rev-vdW-DF2 run on surface reaction Si3H8* + Cl* → SiH3SiH2SiH2* + HCl* on an Co/Si-terminated CoSi(100) slab precovered with 8.5 Cl adatoms per nm², 1.17 nm² of surface per periodic cell (remark: this method missed its lab check on clean surfaces' barriers; the surface itself rearranges; the layer rearranges into a higher form than its reference, and a lower one may exist; the barrier may be too high, as the path starts above the reactants' lowest state) finished: Ea of the reverse step, with the products adsorbed apart as the reference = 1.71 eV
binary-encounter-Bethe (BEB) theory on G0W0 levels//ωB97X-D3(BJ) run on gaseous Si(GeH3)Cl3, name: trichloro(germyl)silane (remark: not checked against measurements) finished: position of the maximum in the electron ionisation cross-section = 65 eV
PBE0-D3(BJ)/SMD//B3LYP-D4 with 12 explicit outer waters run on the aqueous equilibrium [Pb(C2H4NO2)(H2O)3]⁺ ⇌ [Pb(C2H4NO2)(OH)(H2O)] + H2O + H⁺, ligand, in any protonation state: glycinate (remark: the same calculation in ωB97M-V/SMD missed its lab check; the method's mean absolute error on like measurements is 2.2 log units) finished: −log₁₀ Ka (T = 25 °C) = 4.0
r2SCAN+rVV10 + harmonic transition-state theory on rescaled rev-vdW-DF2 geometries and vibrations run on S migration toward the interior of iridium at its stepped (211) surface, sulfur coverage 1.4 nm⁻², from the most favorable site on the surface to the most favorable one at most 2.15 Å beneath it (remark: not checked against measurements; the saddle leads to a state with a displaced host atom) finished: common logarithm of the first-order rate constant (s⁻¹) at 200 °C = -32.9, common logarithm of the first-order rate constant (s⁻¹) at 300 °C = -24.9, common logarithm of the first-order rate constant (s⁻¹) at 400 °C = -19.3
r2SCAN+rVV10 run on oxygen vacancy near the interface between amorphous Al2O3 and SnO(001), 2.7 Å into the SnO from interface 1, total charge +2, reaction: H in the O vacancy + H on a nearby anion → the vacancy + H2 (remark: one path at one site in one model; not checked against measurements) finished: EFS − EIS = 1.06 eV
HSE06 on r2SCAN geometries run on extra Ni atom in amorphous hydrogenated SiC (SiC:H) containing 42% H, total charge 0, sample mean over the set of cells (remark: not checked against measurements; the glass is a bond-switching model) finished: barrier to diffuse 10 Å from its lowest-energy site = 1.83 eV
LDA run on monoclinic P21/c ZrO2 with 3.12% Mg substitution on the cation sublattice and, on the O sublattice, 1.56% charge-compensating plus 1.56% uncompensated vacancies, zero pressure, one Zr31MgO62 SQS (remark: not checked against measurements) finished: short lattice constant of the pseudocubic cell = 5.089 angstrom, intermediate edge length of the pseudocubic cell = 5.168 angstrom, length of the longest pseudocubic cell edge = 5.238 angstrom
LAK ΔSCF on r2SCAN geometries run on amorphous Ga-Zn oxide (Ga:Zn = 5:1), Ga atom (neighbours O at 1.83, 1.84 and 1.93 Å; H at 1.55 Å; nearest metal Zn at 2.97 Å; 1.55 Å from the defect) at an O vacancy holding one H (charge -1; as H on metal; the missing O was bonded to 3 Ga; nearest metals Ga at 1.6 Å, Ga at 2.1 Å, Ga at 2.2 Å, Zn at 3.2 Å and Ga at 3.6 Å) (remark: not checked against measurements; a learned potential made the glass; metals trap two of the electrons; without the cell's charged background, about 0.2 eV higher per unit of positive charge) finished: Ga 2p chemical shift in binding energy, referenced to the average of all Ga sites in the defect-free film = -0.49 eV